Calculated properties

We ran WC on Cu2InGaSe4 (#82) and found that its alloy formation enthalpy from the I-42m parent compounds CuInSe2 and CuGaSe2 is -4.354 meV atom⁻¹.